Crystal, Space group, System, Functional, Remark, Result
a-SiO₂ slab with 4.1 surface OH per nm², -, "trimethylaluminium adsorbed on a full inhibitor layer of bis(dimethylamino)dimethylsilane (bound by SiMe2(NMe2)2 + H* → SiC4H12N* + C2H7N; 2.1 per nm²), less one molecule per cell,, A = 1.45 nm², P = 10 Pa", transition-state theory on r2SCAN+rVV10, not checked against measurements; one patch of a glass that a learned potential made; the reference layer relaxed to a lower form; the slab has a lower form; with estimated vibrations, "log10 of the equilibrium fractional coverage by the intact molecule at 250 °C, ignoring reactions -2.3"
IGZO, P2/m, "gallium-site gold (AuGa), cation-ordered structure, total magnetic moment 0 μB for q = 0 and 1 μB for q = -1", HSE06 + one-dimensional multiphonon theory, "such values missed their lab check badly, and real capture can be far faster", "direct multiphonon-emission cross section for conduction-band electron capture at room temperature, q = 0 3.8e-17 cm²; direct multiphonon-emission cross section for conduction-band electron capture at 150 K, q = 0 2.1e-18 cm²; direct multiphonon-emission cross section for conduction-band electron capture at 450 K, q = 0 1.1e-16 cm²; Cn (300 K, direct multiphonon capture, defect charge q = 0 before capture) 8.8e-10 cm³/s; apparent activation energy for thermally activated electron capture, from σn(T) near 300 K, capture at charge 0 0.08 eV"